Q: What does DFT-r2SCAN give for the (011) face of B1 Cr2 O6 V1 (No. 14)?
A: The surface energy is 1.69 J/m².

Task: estimate the DFT-r2SCAN result for the (11-20) face of Mo1 W7 (No. 166).
Answer: surface energy 3.46 J/m²

Task: estimate the DFT-PBEsol result for the (10-10) surface of Sr3Ga2Ge4O14 (P321).
Answer: surface energy 1.08 J/m²

Task: estimate the DFT-r2SCAN result for the (10-11) face of Mo1 N2 Ti1 (No. 194).
Answer: surface energy 1.79 J/m²

Q: What does r2SCAN+rVV10 give for the (210) face of Cs3 O1 Sb1 (No. 115) (remark: may be polar)?
A: The surface energy is 0.31 J/m².

Task: estimate the r2SCAN+rVV10 result for the (311) face of As1 Ga4 P3 (No. 215).
Answer: surface energy 1.21 J/m²

Q: What does DFT-r2SCAN give for the (10-12) surface of Sm3Sc2Pt3 (P63/mcm)?
A: The surface energy is 1.13 J/m².

Task: estimate the DFT-r2SCAN result for the (10-12) face of Fe1 Ge3 Ni5 (No. 193).
Answer: surface energy 1.51 J/m²

Task: estimate the r2SCAN+rVV10 result for the (110) face of Rb3 Se4 V1 (No. 62).
Answer: surface energy 0.31 J/m²

Task: estimate the DFT-r2SCAN result for the (0001) surface of SrBeSi (P63/mmc).
Answer: surface energy 1.18 J/m²

Task: estimate the r2SCAN+rVV10 result for the (10-3) face of As3 Sb1 Se6 (No. 11).
Answer: surface energy 0.21 J/m²

Q: What does r2SCAN+rVV10 give for the (0001) face of Cs1 Hf1 N4 Re1 (No. 147)?
A: The surface energy is 0.30 J/m².

Q: What does DFT-r2SCAN give for the (001) face of Fe2 Mn6 V7 (No. 123)?
A: The surface energy is 2.73 J/m².

Task: estimate the r2SCAN+rVV10 result for the (110) face of As1 Cu1 Ga2 Li4 S8 (No. 111) (remark: may be polar).
Answer: surface energy 0.68 J/m²

Task: estimate the r2SCAN+rVV10 result for the (101) face of K1 Mo1 Pb12 S14 (No. 1).
Answer: surface energy 0.46 J/m²

Q: What does DFT-r2SCAN give for the (010) surface of KCuZrS3 (Cmcm)?
A: The surface energy is 0.33 J/m².